crystal  space group  method  electrons outside the atoms per formula unit
Sc3AlO  P63/mmc  r2SCAN  0.10
cubic Y₁₂Pd₆In  Im-3, #204  r2SCAN  0.54
tetragonal Y₅Al₂Sn  I4/mcm, #140  r2SCAN  0.12
hexagonal La₁₀Sb₃Te₃  P-62m, #189  r2SCAN+rVV10  0.30
tetragonal Ti₄Pd₄Zn  I4/mmm, #139  r2SCAN  0.21
tetragonal ScZr₂Zn  P4mm, #99  r2SCAN  0.12
orthorhombic Ca₅Ni  Pnma, #62  r2SCAN  0.35
Y5Ga2Ge  I4/mcm  r2SCAN  0.15